1. wurtzite GaN, Cr replacing Ga (CrGa), charge +1, spin 1, about C3v symmetry, nucleus: Ga with 4 N at 1.94 to 1.96 Å, 6.07 Å from the atom with the most spin, mean of 6 alike: DD-PBE0 on HSE06 geometries CQ(⁶⁹Ga) 4.43 MHz, spin-up minus spin-down electron count in the atom's Voronoi cell 0.000 electrons
2. monoclinic Ga2O3, P replacing O (PO), charge +2, spin 1/2, on the O site with 3 Ga at a mean 1.91 Å, about C1 symmetry, nucleus: Ga with 5 O at 1.92 to 2.09 Å and 1 P at 2.38 Å, 2.38 Å from the atom with the most spin: DD-PBE0 on HSE06 geometries (remark: this charge is never the stable one) CQ(⁶⁹Ga) -15.9 MHz, spin-up minus spin-down electron count in the atom's Voronoi cell 0.042 electrons
3. indium gallium zinc oxide InGaZnO4 in P2/m, monoclinic, P replacing O (PO), Ga and Zn ordered in rows, charge 0, spin 1/2, on the O site with 2 Ga and 2 Zn at a mean 2.03 Å, about Cs symmetry, nucleus: Ga with 3 O at 1.84 to 1.90 Å and 1 P at 2.21 Å, 2.21 Å from the atom with the most spin, mean of 2 alike: hybrid DFT (HSE06) (remark: this charge is never the stable one) CQ(⁶⁹Ga) 21.8 MHz, electric field gradient asymmetry parameter 0.43, spin-up minus spin-down electron count in the atom's Voronoi cell 0.000 electrons, s-projected spin magnetization within the atom's PAW sphere -0.004 electrons, p-orbital spin population in the atom's PAW sphere -0.005 electrons, d-orbital spin population in the atom's PAW sphere 0.002 electrons
4. hafnium zirconium oxide HfZrO4 in Pc, monoclinic, Ga replacing Hf (GaHf), polar orthorhombic phase, Hf and Zr in alternate (001) planes, charge 0, spin 1/2, about C1 symmetry, nucleus: Ga with 6 O at 1.98 to 2.05 Å, part of the defect, 2.03 Å from the atom with the most spin: DD-PBE0 on HSE06 geometries (remark: a lower, rearranged state exists) CQ(⁶⁹Ga) 12.6 MHz, spin-up minus spin-down electron count in the atom's Voronoi cell -0.009 electrons
5. α-quartz SiO2, N–Ga defect pair (NO–GaSi), charge -1, spin 1/2, about C1 symmetry, nucleus: Ga with 3 O at 1.81 Å and 1 N at 1.87 Å, part of the defect, 1.87 Å from the atom with the most spin: r2SCAN on HSE06 geometries CQ(⁶⁹Ga) -14.6 MHz, spin-up minus spin-down electron count in the atom's Voronoi cell 0.000 electrons